DFT results

[PBEsol] wurtzite ZnO [P63mc], Pt on Zn's site, charge -1, 1 unpaired electron, Pt relaxed off the site: Pt–O distance for the 2 nearest O atoms among the neighbors of Pt and of its initial site = 2.03 Å, k_stretch(Pt–O) for the 2 nearest O neighbouring Pt or its starting site = 11.6 eV/Å², d(Pt–O) for the 3rd closest O neighboring Pt or its starting site = 2.34 Å, Pt–O bond-stretching force constant (3rd closest O atom among the neighbours of Pt and of its original site) = 1.3 eV/Å², platinum–oxygen separation for the 4th closest O in the combined coordination environment of Pt and its unrelaxed site = 2.81 Å, Pt–O bond-stretching force constant (4th closest O atom among the neighbours of Pt and of its original site) = 0.4 eV/Å²